Compound & Case & Theory & Remark & Areal density of contacts from the film's O to the electrode's Si [per nm²] & Shortest length of contacts from the film's O to the electrode's Si [Å] & Mean length of contacts from the film's O to the electrode's Si [Å] & Areal density of contacts from the film's Hf to the electrode's Si [per nm²] & Shortest length of contacts from the film's Hf to the electrode's Si [Å] & Mean length of contacts from the film's Hf to the electrode's Si [Å] \\
\hline
MFM capacitor at 0 V (ferroelectric: Pca21 HfO₂ (111), both electrodes: Si-terminated NiSi₂ (111)) & 6 cation planes thick, fluorite-type NiSi2 strained to fit the film, abrupt single-domain model, polarization counted from cubic fluorite, at the interface that the polarization points away from & r2SCAN+rVV10 & not checked against measurements; the electrode is strained by up to 6.5%; the film reconstructed here & 6.7 & 1.69 & 1.74 & 22.3 & 3.09 & 3.28 \\
MFM capacitor at 0 V (ferroelectric: Pca21 Hf₀.₅Zr₀.₅O₂ (001), both electrodes: Si-terminated CoSi₂ (001)) & 4 cation planes thick, ordered alloy, fluorite-type CoSi2 strained to fit the film, abrupt single-domain model, polarization counted from cubic fluorite, at the interface that the polarization points toward & r2SCAN+rVV10 & not checked against measurements; the electrode is strained by up to 5.1% & 7.6 & 1.73 & 1.73 & 15.1 & 2.82 & 2.96 \\